DFT results

## a-InGaZnO$_4$ obtained at a quenching rate of 270 K ps⁻¹, O atom (bonded to 1 In, 1 Ga and 2 Zn; 2.82 Å from the defect) at interstitial H (charge -1; as H on metal; nearest metals Zn at 1.7 Å, Zn at 1.7 Å, Zn at 2.4 Å, Zn at 2.5 Å and Zn at 3.0 Å)
r2SCAN results
remark: not checked against measurements; a learned potential made the glass; usually not the lowest form at this charge; without the cell's charged background, about 0.2 eV higher per unit of positive charge; with the core hole its sign may differ
initial-state O 1s core-level shift (CLS) from the mean O binding energy in the defect-free film: -0.50 eV
initial-state contribution to the O 1s binding energy shift, referenced to the same atom with no defect present: -0.53 eV